Crystal & Space group & Method & Result \\
\hline
KZnNpSe₃ & Cmcm, orthorhombic & r2SCAN+rVV10 & electrons per atom (filled shells, K 3p) 6.0; band centre from the valence band top (filled shells, K 3p) -14.77 eV; electrons per atom (filled shells, Zn 3d) 10; band centre from the valence band top (filled shells, Zn 3d) -7.97 eV; electrons per atom (filled shells, Np 6d) 2.0; electrons per atom (filled shells, Np 5f) 4.2 \\
RbBiBe₂Cl₈ & R3̄, rhombohedral & r2SCAN+rVV10 & electron mass (in the ab plane) 3.4 m_e; electron mass (along c) 14 m_e \\
CsFeAlH₆ & P312, trigonal & DFT-r2SCAN & field gradient Vzz (Cs) -20.9 ×10²¹ V/m²; field gradient's asymmetry (Cs) 0.00; quadrupole coupling size (Cs) 1.73 MHz; highest NQR line (Cs) 0.371 MHz; field gradient Vzz (Fe) 3.21 ×10²¹ V/m²; field gradient's asymmetry (Fe) 0.00 \\
Sc₄RuIr₂ & R3̄m, rhombohedral & DFT-r2SCAN & states at the Fermi level 0.49 per eV per atom \\
CaAg₃O₄ & Pm3̄n, cubic & DFT-r2SCAN & formation energy -0.97 eV/atom \\
HfZrMoAu & P4mm, tetragonal & DFT-r2SCAN & states at the Fermi level 0.73 per eV per atom \\
ScPd₉Au₂ & P4/mmm, tetragonal & DFT-r2SCAN & formation energy -0.34 eV/atom \\
ScIr₂Zn & P4/mmm, tetragonal & DFT-r2SCAN & colour CIELAB (L*) 78; colour CIELAB (a*) 5; colour CIELAB (b*) 9; colour CIELAB (C*) 10 \\
V₄O₉ & C2/m, monoclinic & r2SCAN+U & electrons per atom (filled shells, V 3d) 2.9; band centre from the valence band top (filled shells, V 3d) -4.39 eV; electrons per atom (filled shells, O 2p) 4.8; band centre from the valence band top (filled shells, O 2p) -4.07 eV \\
Bi₃AsO₇ & P1̄, triclinic & DFT-HSE06 & calculated least direct gap 3.55 eV; calculated band gap with spin-orbit coupling 3.15 eV; calculated least direct gap with spin-orbit coupling 3.26 eV \\
Sr2Ir4SnGe3 & P-4m2 & DFT-r2SCAN & permittivity at 633 nm (ε1) -4.0; permittivity at 633 nm (ε2) 14 \\
MnNi₄Zn₇ & P1̄, triclinic & DFT-r2SCAN & plasma frequency 3.62 eV; rms Fermi velocity 3.68 ×10⁵ m/s; resistivity times mean free path 15.0 ×10⁻¹⁶ Ω m²; lowest plasma frequency 3.30 eV; highest plasma frequency 3.92 eV; resistivity times mean free path along best axis 12.9 ×10⁻¹⁶ Ω m² \\
LaTm₃S₆ & P2₁/m, monoclinic & DFT-r2SCAN & electron mass (along b) 0.43 m_e; electron mass (at 12° from [101]) 0.83 m_e; electron mass (at 13° from [10−1]) 1.3 m_e \\
K₂PdBr₄ & P4/mmm, tetragonal & r2SCAN + spin-orbit coupling & valence spin splitting 0.00 meV; valence spin splitting coefficient α 0.00 eV Å; conduction spin splitting 0.00 meV; conduction spin splitting coefficient α 0.00 eV Å \\
hcp Cd & - & DFT-r2SCAN & plasma frequency 7.87 eV; rms Fermi velocity 15.3 ×10⁵ m/s; resistivity times mean free path 12.5 ×10⁻¹⁶ Ω m²; lowest plasma frequency 7.76 eV; highest plasma frequency 8.07 eV; resistivity times mean free path along best axis 12.5 ×10⁻¹⁶ Ω m² \\
Ca₃Mg₂Ga & Cmmm, orthorhombic & DFT-r2SCAN & states at the Fermi level per eV per atom of its element (Ca 3d) 0.57; states at the Fermi level per eV per atom of its element (Ga 4s) 0.026; states at the Fermi level per eV per atom of its element (Ga 4p) 0.73 \\
V5WRu4 & P4/mmm & DFT-r2SCAN & wavelength (dip in reflectance) 520 nm; reflectance (dip in reflectance) 59 % \\
HfAgGe₂ & P4/nmm, tetragonal & DFT-r2SCAN & formation energy -0.28 eV/atom \\
TaVCrRu & P4mm & DFT-r2SCAN & mean interband ε2 from 800 to 2500 nm 50 \\
CuIn₂SbO₆ & R3, rhombohedral & DFT-r2SCAN & formation energy -1.48 eV/atom \\
TlAg₂AuBr₆ & P1, triclinic & r2SCAN+rVV10 & electrons per atom (filled shells, Tl 6s) 2.0; band centre from the valence band top (filled shells, Tl 6s) -4.06 eV; electrons per atom (filled shells, Tl 6p) 0.8; electrons per atom (filled shells, Ag 4d) 9.9; band centre from the valence band top (filled shells, Ag 4d) -2.55 eV; electrons per atom (filled shells, Au 5d) 9.2 \\
Ba₂Au₃Bi & Fmmm, orthorhombic & DFT-r2SCAN & colour CIELAB (L*) 69; colour CIELAB (a*) 5; colour CIELAB (b*) 1; colour CIELAB (C*) 5 \\
HfS₃ & P2₁/m, monoclinic & r2SCAN+rVV10 & field gradient Vzz (Hf) -2.72 ×10²¹ V/m²; field gradient's asymmetry (Hf) 0.05; quadrupole coupling size (Hf) 221 MHz; highest NQR line (Hf) 47.4 MHz \\
Cs₂AgLuF₆ & Fm3̄m, cubic & DFT-r2SCAN & mean electron effective mass 0.53 m_e \\